Computed values

Crystal & Case & Method & Remark & Highest overall energy barrier for domain-wall motion past the defect in the easier direction [eV] & Largest overall uphill energy for the domain wall to get past the defect, harder of the two directions [eV] \\
\hline
missing O atom at the (010) 180° domain wall of ferroelectric orthorhombic HfO2 (space group Pca2₁) & with the tetragonal pattern kept and the polar layers in register, at -1% biaxial strain across the polar axis, charge +2, defect at (0.25, 0.25, 0.25) of the non-polar parent's cell, 4-fold O site, one defect per 53 Å² of wall, wall moving with oxygen staying in its cation tetrahedron & PBEsol on r²SCAN+rVV10 geometries & not checked against measurements; the wall slides freely from some places; uncorrected for its images' field, which can attract the wall & 1.032 & 1.033 \\
substitutional Bi on the Pb site at the (101)-oriented head-to-tail 90° domain wall of tetragonal PbTiO3 & charge +1, defect at (0, 0, 0) of the non-polar parent's cell, one defect per 89 Å² of wall & r²SCAN on r²SCAN+rVV10 geometries & not checked against measurements; the periodic cell distorts the wall's potential step; uncorrected for its images' field, which can attract the wall; a lower bound & 0.285 & 0.363 \\